We ran r²SCAN on the (110) surface plane of half-Heusler IrHfSb (IrHfSb termination above IrHfSb) and found that its E − E_VBM of occupied surface states is 0.24 eV, its lowest empty surface level below the bottom of the conduction band is 0.91 eV and its mean of the two principal surface stresses (tension positive) is 1.8 N/m. We ran r²SCAN on the (011) surface plane of GaAsO4 in C2221 (a half layer of O termination above O) and found that its E − E_VBM of occupied surface states is 1.27 eV and its mean of the two principal surface stresses (tension positive) is 0.5 N/m. We ran r2SCAN+rVV10 on the (100) surface of BaCu2Te2 in Pnma (ending in Ba over Te) and found that its E − E_VBM of occupied surface states is 0.26 eV and its mean of the two principal surface stresses (tension positive) is 0.2 N/m. We ran r2SCAN+rVV10 on the (11-1) surface plane of C12H16CaK2N12O16 in C2/m (H termination above O) and found that its E − E_VBM of occupied surface states is 0.19 eV and its mean of the two principal surface stresses (tension positive) is 0.0 N/m. When the (210) surface plane of ordered Mg0.75Cd0.25S in P-43m (a half layer of Mg termination above 2 S) is calculated with r²SCAN, the E − E_VBM of occupied surface states is 0.56 eV and the mean of the two principal surface stresses (tension positive) is 0.4 N/m. We ran r²SCAN on the (10-2) surface plane of Na2Si2O5 in P21/c (O termination above O and Si) and found that its E − E_VBM of occupied surface states is 0.54 eV, its lowest empty surface level below the bottom of the conduction band is 0.25 eV and its mean of the two principal surface stresses (tension positive) is 0.2 N/m. When the (01-12) surface of Sr3(BO3)2 in R-3c (ending in O over Sr) is calculated with r²SCAN, the E − E_VBM of occupied surface states is 0.36 eV, the lowest empty surface level below the bottom of the conduction band is 0.80 eV and the mean of the two principal surface stresses (tension positive) is 0.6 N/m. We ran r²SCAN on the (001) surface of Rb3Ta(O2)4 in I-42m (ending in half a plane of Rb over 2 O) and found that its E − E_VBM of occupied surface states is 0.13 eV, its lowest empty surface level below the bottom of the conduction band is 0.16 eV and its mean of the two principal surface stresses (tension positive) is 0.4 N/m. We ran r²SCAN on the (100) surface plane of Y3Si2O8Cl in Pnma (YO2 termination above 2 O) and found that its E − E_VBM of occupied surface states is 0.84 eV, its lowest empty surface level below the bottom of the conduction band is 1.60 eV and its mean of the two principal surface stresses (tension positive) is 0.2 N/m. When the (110) surface plane of Rh5Ta4Sb5 in I-4 (a half layer of Sb termination above Rh) is calculated with r²SCAN, the E − E_VBM of occupied surface states is 0.44 eV, the lowest empty surface level below the bottom of the conduction band is 0.48 eV and the mean of the two principal surface stresses (tension positive) is 1.8 N/m. We ran r²SCAN on the (40-1) surface of MgGa4O7 in C2/c (ending in MgGa4O7 over MgGa4O7) and found that its E − E_VBM of occupied surface states is 1.28 eV and its mean of the two principal surface stresses (tension positive) is -0.2 N/m. We ran r2SCAN+rVV10 on the (101) surface of Hg3CdS4 in I-42m (ending in half a plane of Hg over S, Hg, S and Cd) and found that its E − E_VBM of occupied surface states is 0.23 eV and its mean of the two principal surface stresses (tension positive) is 0.1 N/m. We ran r²SCAN on the (001) surface plane of NbAlSrO5 in C2/c (a half layer of SrAlO termination above O) and found that its E − E_VBM of occupied surface states is 0.32 eV and its mean of the two principal surface stresses (tension positive) is 2.6 N/m. When the (001) surface plane of DyLiP4O12 in C2/c (O termination above 2 O) is calculated with r²SCAN (remark: 4f levels left out), the E − E_VBM of occupied surface states is 0.26 eV, the lowest empty surface level below the bottom of the conduction band is 0.34 eV and the mean of the two principal surface stresses (tension positive) is -0.2 N/m. When the (30-1) surface of SmEr3S6 in P21/m (ending in S over 2 S, S and 2 S) is calculated with r²SCAN (remark: 4f levels left out), the E − E_VBM of occupied surface states is 0.52 eV, the lowest empty surface level below the bottom of the conduction band is 0.18 eV and the mean of the two principal surface stresses (tension positive) is 1.3 N/m. When the (11-20) surface of SrNi2F6 in P-31m (ending in 2 F over F) is calculated with r2SCAN+U, the E − E_VBM of occupied surface states is 0.44 eV, the lowest empty surface level below the bottom of the conduction band is 0.50 eV and the mean of the two principal surface stresses (tension positive) is 0.3 N/m. When the (100) surface plane of AlInSr2S5 in Cmc21 (AlInSr2S5 termination above AlInSr2S5) is calculated with r²SCAN, the E − E_VBM of occupied surface states is 0.44 eV and the mean of the two principal surface stresses (tension positive) is -0.2 N/m. We ran r2SCAN+rVV10 on the (001) surface plane of ZnSr2SbN in P21/m (Sr termination above Sb) and found that its E − E_VBM of occupied surface states is 0.11 eV and its mean of the two principal surface stresses (tension positive) is 0.4 N/m. We ran r²SCAN on the (100) surface plane of MgGe2O5 in C2/c (O termination above O and MgGe2O) and found that its E − E_VBM of occupied surface states is 0.28 eV, its lowest empty surface level below the bottom of the conduction band is 0.15 eV and its mean of the two principal surface stresses (tension positive) is 3.7 N/m. When the (001) surface plane of Mn2ZnF6 in P42/mnm (a half layer of ZnF2 termination above MnF2) is calculated with r2SCAN+U, the E − E_VBM of occupied surface states is 0.11 eV, the lowest empty surface level below the bottom of the conduction band is 0.38 eV and the mean of the two principal surface stresses (tension positive) is 0.1 N/m. We ran r2SCAN+rVV10 on the (10-11) surface plane of AgYTeS in R-3m (Te termination above Ag) and found that its E − E_VBM of occupied surface states is 0.12 eV and its mean of the two principal surface stresses (tension positive) is 1.0 N/m. We ran r²SCAN on the (10-1) surface plane of IrCaSr2O6 in P21/c (O termination above O and O) and found that its E − E_VBM of occupied surface states is 0.17 eV and its mean of the two principal surface stresses (tension positive) is 0.2 N/m. When the (31-42) surface plane of Sr3YB3O9 in R-3 (O termination above O, O and BO) is calculated with r²SCAN, the E − E_VBM of occupied surface states is 1.65 eV, the lowest empty surface level below the bottom of the conduction band is 1.24 eV and the mean of the two principal surface stresses (tension positive) is 0.0 N/m. When the (100) surface of SrLu2O4 in Pnma (ending in half a plane of Sr over O) is calculated with r²SCAN, the E − E_VBM of occupied surface states is 0.17 eV, the lowest empty surface level below the bottom of the conduction band is 1.56 eV and the mean of the two principal surface stresses (tension positive) is 0.3 N/m. When the (110) surface of Ba3Bi2(PO4)4 in C2/c (ending in O (out of 3 O) over 2 O (out of 3 O) and Ba) is calculated with r²SCAN, the E − E_VBM of occupied surface states is 0.61 eV, the lowest empty surface level below the bottom of the conduction band is 0.17 eV and the mean of the two principal surface stresses (tension positive) is 0.3 N/m. We ran r²SCAN on the (010) surface plane of Ti2PbO6 in C2/m (Ti2PbO6 termination above Ti2PbO6) and found that its E − E_VBM of occupied surface states is 0.15 eV, its lowest empty surface level below the bottom of the conduction band is 0.41 eV and its mean of the two principal surface stresses (tension positive) is 1.7 N/m. We ran r²SCAN on the (01-12) surface plane of CdGeO3 ilmenite in R-3 (O termination above CdO) and found that its E − E_VBM of occupied surface states is 0.38 eV and its mean of the two principal surface stresses (tension positive) is 1.7 N/m. We ran r²SCAN on the (100) surface plane of GaYSr2S5 in Cmc21 (GaYSr2S5 termination above GaYSr2S5) and found that its E − E_VBM of occupied surface states is 0.43 eV and its mean of the two principal surface stresses (tension positive) is 0.0 N/m. We ran r²SCAN on the (101) surface plane of BeCa2Si2O7 in P-421m (O termination above Ca, 2 O, Si and BeO) and found that its E − E_VBM of occupied surface states is 0.72 eV, its lowest empty surface level below the bottom of the conduction band is 0.31 eV and its mean of the two principal surface stresses (tension positive) is 0.6 N/m. When the (010) surface plane of LiGe2N3 in Cmc21 (LiGe2N2 termination above N) is calculated with r²SCAN, the E − E_VBM of occupied surface states is 0.16 eV, the lowest empty surface level below the bottom of the conduction band is 0.55 eV and the mean of the two principal surface stresses (tension positive) is -0.7 N/m. When the (100) surface plane of InNdBaO4 in P21/c (O termination above Ba) is calculated with r²SCAN (remark: 4f levels left out), the E − E_VBM of occupied surface states is 0.56 eV, the lowest empty surface level below the bottom of the conduction band is 0.45 eV and the mean of the two principal surface stresses (tension positive) is -0.4 N/m. We ran r²SCAN on the (110) surface plane of NiNa3H5 in Cmcm (H termination above Na) and found that its E − E_VBM of occupied surface states is 0.30 eV and its mean of the two principal surface stresses (tension positive) is -0.1 N/m.